Formula & Symmetry & System & Method & Remark & Result \\
\hline
NbAu4 & - & (0001) film, about 12 Å thick ({111} on the underlying cubic axes), with Ag for the outermost Au & WC & - & density of states within about 0.2 eV of the Fermi level 0.498 states/eV per atom \\
ScLaP₂ & R3̄m, rhombohedral & (101̄0) surface, film thickness 11.5 Å & HSE06 & - & density of states within about 0.2 eV of the Fermi level 0.375 states/eV per atom \\
Pt2Sn5 & R-3m & (10-11) surface, 7.8 Å film & GGA-PBEsol & doubtful & density of states within about 0.2 eV of the Fermi level 0.454 states/eV per atom \\
MnV₁₀ & C2/m, monoclinic & (001) surface, film thickness 14.6 Å & r²SCAN & - & density of states within about 0.2 eV of the Fermi level 1.413 states/eV per atom \\
PtCo₂Te₆ & P3̄1m, trigonal & - & GGA-PBEsol & - & density of states within about 0.2 eV of the Fermi level 0.500 states/eV per atom \\
La3Ga2Ge4 & - & (001) film, about 8 Å thick (on the ordered crystal's own axes), with Sn for the outermost Ga & GAM & - & density of states within about 0.2 eV of the Fermi level 0.433 states/eV per atom \\
Al₃Pd & Pnma, orthorhombic & (100) surface, film thickness 16.8 Å & LDA & - & density of states within about 0.2 eV of the Fermi level 0.331 states/eV per atom \\
AgAu₂RhSc₄ & R3̄m, rhombohedral & (101̄0) surface, film thickness 5.4 Å & HSE06 & - & density of states within about 0.2 eV of the Fermi level 0.561 states/eV per atom \\
NP-SnPdLa & - & (001) surface, film thickness 7.9 Å & GGA-PBEsol & - & density of states within about 0.2 eV of the Fermi level 0.725 states/eV per atom \\
GaRh₂CaSi & I4mm, tetragonal & - & HSE06 & - & density of states within about 0.2 eV of the Fermi level 0.321 states/eV per atom \\
GaV₂C & R3m, rhombohedral & (112̄0) surface, film thickness 5.8 Å & GGA-PBEsol & - & density of states within about 0.2 eV of the Fermi level 0.757 states/eV per atom; spin polarisation near the Fermi level 23.47 %; largest spin moment on one atom 0.696 μB \\
AuPt₂Fe & P4/mmm, tetragonal & (110) surface, film thickness 7.8 Å & r²SCAN & - & density of states within about 0.2 eV of the Fermi level 0.626 states/eV per atom; spin polarisation near the Fermi level -56.48 %; largest spin moment on one atom 3.483 μB \\
In₃Sb₂ & P3̄m1, trigonal & (101̄0) surface, film thickness 12.7 Å & MGGAC & doubtful & density of states within about 0.2 eV of the Fermi level 0.259 states/eV per atom \\
AlOs & Pm3̄m, cubic & (110) surface, film thickness 6.4 Å & LDA & - & density of states within about 0.2 eV of the Fermi level 0.978 states/eV per atom \\
Sc5SiSe4 & I4/m & (100) surface, 17.1 Å film & GGA-PBEsol & - & density of states within about 0.2 eV of the Fermi level 0.464 states/eV per atom \\
AlPtLaSi₂ & I4mm, tetragonal & (100) surface, film thickness 8.7 Å & HSE06 & - & density of states within about 0.2 eV of the Fermi level 0.322 states/eV per atom \\